DFT results

HfZrO4 (space group P-1), Na on Hf's site, an ordered alloy | HSE06 hybrid DFT | d_min(Na–O), q = -3: 2.19 Å | sodium displacement from the lattice site in the -3 charge state: 0.07 Å
beta-Ga2O3 (space group C2/m), Na on Ga's site, on the 4i site with 6 O neighbours at a mean 1.99 Å | HSE06 hybrid DFT | d_min(Na–O), q = +3: 2.17 Å | sodium displacement from the lattice site in the +3 charge state: 0.95 Å | d_min(Na–O), q = +1: 2.14 Å | sodium displacement from the lattice site in the +1 charge state: 0.17 Å | d_min(Na–O), q = -1: 2.11 Å | sodium displacement from the lattice site in the -1 charge state: 0.06 Å
α-TeO2 (space group P41212), Na on Te's site | r2SCAN meta-GGA (remark: this charge state isn't settled) | d_min(Na–O), q = +1: 2.25 Å | sodium displacement from the lattice site in the +1 charge state: 0.29 Å | d_min(Na–O), q = -1: 2.23 Å | sodium displacement from the lattice site in the -1 charge state: 0.18 Å | d_min(Na–O), q = -3: 2.23 Å | sodium displacement from the lattice site in the -3 charge state: 0.18 Å